DFT results

NbP [I41md], neutral Nb vacancy, 36-atom cell, P-rich | DFT (PBEsol) (remark: doubtful) | energy of formation: 2.61 eV
BaPtSi3 [#107], neutral Pt vacancy, 25-atom cell, chemical potentials of the pure elements | DFT (PBEsol) | energy of formation: 3.42 eV
ordered In0.75Ga0.25Se0.5S0.5 [#160], neutral In antisite on the Ga site, biaxially strained by +2.4% in the (0001) plane (ordered-cell indices), supercell of 32 atoms, chemical potentials of the pure elements | rev-vdW-DF2 | energy of formation: -0.11 eV
Hg6SeTe5 [#156], neutral Hg vacancy (site 2 of 6), 36-atom cell, chemical potentials of the pure elements | PBE+D3(BJ) (remark: doubtful: it includes the strain energy of another functional's geometry) | energy of formation: 1.96 eV
ordered ZnIn0.5Ga1.5O4 [#166], neutral Li interstitial defect, 28-atom cell, chemical potentials of the pure elements | PBE+D3(BJ) (remark: doubtful: it includes the strain energy of another functional's geometry) | energy of formation: -0.23 eV
LiScCoH5 [#129], neutral Co antisite on the Li site, 32-atom cell, chemical potentials of the pure elements | RPBE (remark: doubtful: it includes the strain energy of another functional's geometry) | energy of formation: 2.55 eV
MnPtSb [F-43m], neutral Pt-on-Sb antisite, 24-atom cell, from the pure elements | optB88-vdW (remark: doubtful: it includes the strain energy of another functional's geometry) | energy of formation: 1.33 eV
ZrTe2 [#164], neutral Li interstitial defect, Te-rich case, periodic cell with 27 atoms | SevenNet-l3i5 (machine-learned potential) (remark: doubtful: it includes the strain energy of another functional's geometry) | energy of formation: -1.14 eV
InGa2Sb3 [#119], neutral Ga vacancy, 30-atom cell, chemical potentials of the pure elements | WC (remark: doubtful: it includes the strain energy of another functional's geometry) | energy of formation: 1.87 eV
In2CdSnO4 [#25], neutral Sn antisite on the Cd site, 32-atom cell, chemical potentials of the pure elements | DFT (PBEsol) | energy of formation: -0.02 eV
α-Ta2C [P-3m1], neutral Ta vacancy, under -1.5% of biaxial strain in the (0001) plane, 27-atom cell, C-rich | DFT (PBE) (remark: doubtful: it includes the strain energy of another functional's geometry) | energy of formation: 3.98 eV
ordered Ge0.7Si0.3 [#160], neutral Ge vacancy (site 1 of 7), Ge-rich case, periodic cell with 40 atoms | DFT (PBE) (remark: doubtful) | energy of formation: 2.35 eV